First-principles data

formation of cyclo[CH2CH2CH2CH2CHCH]* and H* from cyclo[CH2CH2CH2CH2CH2CH]* on the Ru(10-15) facet | rev-vdW-DF2 | C-H separation at the saddle point for the dissociating bond 1.50 Å | modulus of the imaginary harmonic frequency of the transition structure on a rigid slab 799 cm⁻¹ | q_ads(TS), net Bader charge -0.22 e | ZPE correction to Ea,fwd -0.09 eV